Calculated properties

chlorine-passivated germanium (110) surface, neutral Ga atom on Ge's site, surface cell area 1.36 nm²; HSE06-D3(BJ)//r²SCAN+rVV10 (remark: r2SCAN+rVV10 missed its lab check; includes the strain of a crowded layer); 6th-to-2nd-layer segregation energy, negative when segregation is favoured 0.08 eV; segregation energy from the 6th to the 3rd atomic layer, negative if favorable 0.03 eV; E<sub>seg</sub>(6→4), negative = favourable 0.00 eV; E<sub>seg</sub>, sixth layer → top layer, with the top-site Cl released as ½ Cl<sub>2</sub> gas (negative = favourable) 1.04 eV
clean InAs(111)B-2×2, neutral Zn atom on In's site, 1.92 nm² cell; r²SCAN+rVV10 (remark: this method missed its lab check); 6th-to-2nd-layer segregation energy, negative when segregation is favoured 0.05 eV; E<sub>seg</sub>(6→4), negative = favourable 0.05 eV